Computed values

[GW (G0W0@PBE)] rock-salt CaS, +2.4% [001] uniaxial strain, lateral dimensions fixed: theoretical energy gap = 4.11 eV [expt.: unstrained CaS (Fm-3m): band gap = 4.4 eV (indirect)]